DFT results

trigonal LiTlTiF6 (P312, #149), -1.5% biaxial strain in the (0001) plane / DFT (r2SCAN) / E_strained − E_unstrained 1.656 meV/atom / average in-plane stress (tensile positive) -0.940 GPa
NbW2Mo8 (C2/m), -1.6% biaxial strain in the (010) plane / SevenNet-0 (machine-learned potential) / E_strained − E_unstrained 5.507 meV/atom / average in-plane stress (tensile positive) -3.387 GPa